Calculated properties

Compound; Symmetry; Theory; Bulk modulus B [GPa]
trigonal ordered Ga0.5Al0.5As; No. 156; DFT-PBEsol; 71